DFT results

Hf$_6$Nb$_6$SnSi$_3$ (R$\bar{3}$, No. 148) by BEEF-vdW (remark: doubtful: it includes the strain energy of another functional's geometry) -> energy of mixing from Hf3Nb3Si2 and Hf3Nb3Sn2 in the R-3 structure 0.775 meV/atom